Computed values

| Formula | Space group | Case | Method | Remark | Highest Γ-point phonon frequency [1/cm] |
|---|---|---|---|---|---|
| orthorhombic Mg2ZnO3 | Immm | sheared by +1.2% between the [010] and [100] axes | DFT (PBEsol) | without LO-TO splitting | 489 |
| α-carbon tetrafluoride | C2/c | - | BEEF-vdW | without LO-TO splitting | 1222 |
| hexagonal Mg2CoSn | P63/mmc | uniaxial strain ε = +1% along [11-20] | DFT (PBEsol) | without LO-TO splitting | 288 |
| trigonal InSiTe3 | P-31m | uniaxial strain ε = -0.8% along [1-100] | rVV10 | without LO-TO splitting | 455 |